Simulation summary

Calculations on a Sc substitutional on Hf (Sc_{Hf}) in m-HfO₂ (spin-polarized, total moment 1 μB at charge state 0 and 0 μB at charge state -1) with DD-r2SCAN (remark: the same atoms are lower as another defect) yield a mass-weighted lattice relaxation ΔQ between the 0 and -1 charge states of 3.10 amu^½ Å and a maximum ionic displacement between the 0 and -1 charge states of 0.16 Å.
With r2SCAN, we obtain for a vacant Zr site (Vac_{Zr}) in HfZrO₄ (No. 7) (spin-polarized, total moment 0 μB at charge state 0 and 1 μB at charge state -1) (remark: the same atoms are lower as another defect) a mass-weighted lattice relaxation ΔQ between the 0 and -1 charge states of 6.53 amu^½ Å and a maximum ionic displacement between the 0 and -1 charge states of 1.09 Å.
With HSE06, we obtain for interstitial H near the interface of monoclinic HfO2(001) on amorphous SiO2 (3.4 Å into the amorphous SiO2 from interface 2, bonded to 1 O at charge +1, bonded to 1 Si at charge -1) (remark: one site in one model; a metastable level; its depth differs with its charge; this method missed its lab check; includes rebonding) a 1D configuration coordinate offset ΔQ, charge states +1/0 of 4.2 amu^½ Å.
With HSE06, we obtain for interstitial H near the interface of Si4O5N2 on Si(001) (5.5 Å into the Si from interface 1, bonded to 2 Si at charge +1, bonded to 1 Si at charge -1) (remark: one site in one model; its depth differs with its charge; this method missed its lab check; includes rebonding) a 1D configuration coordinate offset ΔQ, charge states +1/-1 of 4.7 amu^½ Å.
Calculations on a Re substitutional on Si (Re_{Si}) in zinc-blende SiGe (ordered alloy, total magnetic moment 2 μB for q = +1 and 1 μB for q = 0) with HSE06 yield a mass-weighted lattice relaxation ΔQ between the +1 and 0 charge states of 0.83 amu^½ Å and a maximum ionic displacement between the +1 and 0 charge states of 0.04 Å.
Calculations on an Y substitutional on Al (Y_{Al}) in alpha-Al₂O₃ (spin-polarized, total moment 1 μB at charge state +1 and 0 μB at charge state 0) with DD-r2SCAN yield a mass-weighted lattice relaxation ΔQ between the +1 and 0 charge states of 2.20 amu^½ Å and a maximum ionic displacement between the +1 and 0 charge states of 0.22 Å.
With HISS, we obtain for Ga on N's site in wurtzite GaN (P63mc) (net spin 2 μB at charge +2 and 3 μB at charge +1) a mass-weighted lattice relaxation ΔQ between the +2 and +1 charge states of 2.89 amu^½ Å and a maximum ionic displacement between the +2 and +1 charge states of 0.29 Å.
With HSE06, we obtain for a Ga substitutional on P (Ga_{P}) in ZB InP (spin-polarized, total moment 2 μB at charge state +2 and 3 μB at charge state +1) (remark: one charge is never the lowest (negative U); the same atoms are lower as another defect; the spin is unsure) a mass-weighted lattice relaxation ΔQ between the +2 and +1 charge states of 5.47 amu^½ Å and a maximum ionic displacement between the +2 and +1 charge states of 0.43 Å.
Calculations on Y on Si's site in beta-Si3N4 (P63/m) (net spin 1 μB at charge 0 and 0 μB at charge -1) with HSE06 yield a mass-weighted lattice relaxation ΔQ between the 0 and -1 charge states of 1.08 amu^½ Å and a maximum ionic displacement between the 0 and -1 charge states of 0.11 Å.
Calculations on the H–C complex (Hᵢ–C_{O}) in α-quartz SiO₂ (spin-polarized, total moment 1 μB at charge state 0 and 0 μB at charge state -1) with HISS yield a mass-weighted lattice relaxation ΔQ between the 0 and -1 charge states of 1.65 amu^½ Å and a maximum ionic displacement between the 0 and -1 charge states of 0.14 Å.
Calculations on oxygen vacancy (V_O) close to the interface between amorphous HfO₂ and amorphous InGa₃Zn₂O₈ (interface 1, depth 6.3 Å into a-InGa₃Zn₂O₈, CN(Ga) = 2, CN(In) = 1) with HSE06 (remark: one site in one model; the glass itself may hold the carrier; a nearby site is lower; a lower state of another sort isn't counted; a lower structure may be missing; this method missed its lab check; includes rebonding) yield a 1D configuration coordinate offset ΔQ, charge states +2/0 of 24.3 amu^½ Å.
With HISS, we obtain for a vacancy of Ga next to interstitial H in InGaZnO4 (P2/m) (with its cations ordered, net spin 0 μB at charge 0 and 1 μB at charge -1, in a metastable form at charge 0) (remark: one charge is never the lowest (negative U); a lower electronic state was found; one charge would lose its carrier to a band) a mass-weighted lattice relaxation ΔQ between the 0 and -1 charge states of 3.73 amu^½ Å and a maximum ionic displacement between the 0 and -1 charge states of 0.26 Å.
With r2SCAN, we obtain for a vacancy of Zr in monoclinic ZrO2 (P21/c) (net spin 0 μB at charge 0 and 1 μB at charge -1) a mass-weighted lattice relaxation ΔQ between the 0 and -1 charge states of 5.18 amu^½ Å and a maximum ionic displacement between the 0 and -1 charge states of 0.77 Å.
With HSE06, we obtain for H interstitial near the Si(001) interface with Si₃N₄ (depth of 4.3 Å in amorphous Si₃N₄ from interface 2, 1 N neighbor(s) in charge state +1, 1 Si neighbor(s) in charge state -1) (remark: one site in one model; one charge is only metastable; this method missed its lab check; includes rebonding) a 1D configuration coordinate offset ΔQ, charge states +1/0 of 5.9 amu^½ Å.
Calculations on a substitutional Fe dopant (Fe_{Si}) in Si-I (spin-polarized, total moment 3 μB at charge state +1 and 4 μB at charge state 0) with DD-r2SCAN (remark: the spin is unsure) yield a mass-weighted lattice relaxation ΔQ between the +1 and 0 charge states of 1.28 amu^½ Å and a maximum ionic displacement between the +1 and 0 charge states of 0.07 Å.
With HSE06, we obtain for interstitial H near the interface of nitrided SiO2 on 4H-SiC(11-20) (depth of 3.8 Å in amorphous SiO₂ from interface 2, 1 N neighbor(s) in charge state +1, 1 Si neighbor(s) in charge state -1) (remark: one site in one model; its depth differs with its charge; this method missed its lab check; includes rebonding) a 1D configuration coordinate offset ΔQ, charge states +1/-1 of 7.7 amu^½ Å.
With HISS, we obtain for the F–vacancy complex (Fᵢ–Vac_{Ge}) in Ge-I (spin-polarized, total moment 1 μB at charge state 0 and 2 μB at charge state -1) (remark: the spin is unsure) a mass-weighted lattice relaxation ΔQ between the 0 and -1 charge states of 3.39 amu^½ Å and a maximum ionic displacement between the 0 and -1 charge states of 0.16 Å.
Calculations on the vacancy–Y complex (Vac_{Al}–Y_{Al}) in wurtzite AlN (No. 186) (total magnetic moment 1 μB for q = -2 and 0 μB for q = -3, metastable configuration at q = -3) with DD-r2SCAN yield a mass-weighted lattice relaxation ΔQ between the -2 and -3 charge states of 2.21 amu^½ Å and a maximum ionic displacement between the -2 and -3 charge states of 0.33 Å.
Calculations on a Mn substitutional on Zn (Mn_{Zn}) in wurtzite ZnO (spin-polarized, total moment 4 μB at charge state +1 and 5 μB at charge state 0) with DD-r2SCAN yield a mass-weighted lattice relaxation ΔQ between the +1 and 0 charge states of 1.70 amu^½ Å and a maximum ionic displacement between the +1 and 0 charge states of 0.24 Å.
Calculations on an O vacancy near the interface of amorphous SiO2 on amorphous InGaZnO4 (5.3 Å into the amorphous InGaZnO4 from interface 2, at a site bonded to 2 In + 2 Zn) with HSE06 (remark: one site in one model; one charge is only metastable; the glass itself may hold the carrier; not converged with the cell's size; a lower structure may be missing; this method missed its lab check; includes rebonding) yield a 1D configuration coordinate offset ΔQ, charge states +2/0 of 22.2 amu^½ Å.
Calculations on a Ni substitutional on Si (Ni_{Si}) in 3C-SiC (spin-polarized, total moment 1 μB at charge state +1 and 2 μB at charge state 0) with DD-r2SCAN yield a mass-weighted lattice relaxation ΔQ between the +1 and 0 charge states of 0.76 amu^½ Å and a maximum ionic displacement between the +1 and 0 charge states of 0.06 Å.
With DD-r2SCAN, we obtain for N on O's site in β-Ga2O3 (C2/m) (on the O site with 3 Ga neighbours at a mean 1.87 Å, net spin 0 μB at charge +1 and 1 μB at charge 0) a mass-weighted lattice relaxation ΔQ between the +1 and 0 charge states of 4.28 amu^½ Å and a maximum ionic displacement between the +1 and 0 charge states of 0.59 Å.
With HSE06, we obtain for AsGaIn≡As• near Al₂O₃ on As-terminated In₀.₅Ga₀.₅As(001) (in the In₀.₅Ga₀.₅As layer, 1.3 Å from its lower arsenic-terminated (001) boundary with Al₂O₃ (interface 2)) (remark: one site in one model; one charge is only metastable; the defect moves or rebonds away from this site; this method failed its lab check on Si and SiC; includes rebonding) a 1D configuration coordinate offset ΔQ, charge states +1/-1 of 16.4 amu^½ Å.
Calculations on Ag on Ti's site in rutile TiO2 (P42/mnm) (net spin 0 μB at charge -1 and 1 μB at charge -2, in a metastable form at charge -2) with HISS (remark: the spin is unsure; depends on the cell's size) yield a mass-weighted lattice relaxation ΔQ between the -1 and -2 charge states of 2.95 amu^½ Å and a maximum ionic displacement between the -1 and -2 charge states of 0.29 Å.